{"formula": "silicon (100)-(2×1) with a single hydrogen on each dimer atom", "case": "etch step (*Si)2(*SiH)SiH + HF(g) + H2O(g) → (*Si)(*SiH)SiHF + *SiH + H2O(g) (HF breaking the Si-Si back bond, with H2O as the proton's relay), 1.18 nm² surface cell", "xc": "r²SCAN+rVV10", "remark": "this method missed its lab check on barriers", "activation barrier (from the adsorbed state) [eV]": 1.50, "transition-state energy (relative to the separated reactants) [eV]": 0.71, "reverse barrier (from the adsorbed products) [eV]": 1.58}
{"formula": "methyl-terminated amorphous SiO2 with residual OH (2.8 Si-CH3 and 1.4 OH per nm²), a model of SiOCH", "case": "reaction Mo(cht)(CO)3 → Mo(cht)(CO)2* + CO (Mo(cht)(CO)3 = tricarbonyl(cycloheptatriene)molybdenum), 1.45 nm² supercell", "xc": "ωB97M-V//r²SCAN+rVV10", "remark": "r2SCAN+rVV10 missed its lab check on barriers; one patch of a glass that a learned potential made; the slab may have a lower form", "activation barrier (from the adsorbed state) [eV]": 1.60, "transition-state energy (relative to the separated reactants) [eV]": 0.75}